Calculated properties

With RPBE, we obtain for the Σ5 (310)/[001] symmetric tilt boundary in face-centred cubic Ir (0 K tensile test normal to the GB at fixed cross section, bicrystal model with 44 sites, 3.9 Å smallest width and 14 Å GB spacing, plane waves up to 450 eV, elongation relative to the clean bicrystal, tension positive) (remark: not fully relaxed) a normal stress (at 9.75% strain) of 15.4 GPa, a normal stress (at 10.5% strain) of 14.7 GPa, a normal stress (at 12% strain) of 16.2 GPa, a normal stress (at 15% strain) of 17.5 GPa and a normal stress (at 18% strain) of 17.4 GPa. With PBEsol, we obtain for a perfect crystal of hcp Ru (tensile test along the (20-21) normal at 0 K with fixed in-plane lattice parameters and no shear, slip prevented by using the smallest cell, tension taken as positive) a normal stress (at 0% strain) of 0.1 GPa, a normal stress (at 3% strain) of 16.9 GPa, a normal stress (at 6% strain) of 29.6 GPa, a normal stress (at 9% strain) of 38.9 GPa, a normal stress (at 12% strain) of 45.4 GPa and a normal stress (at 15% strain) of 49.6 GPa.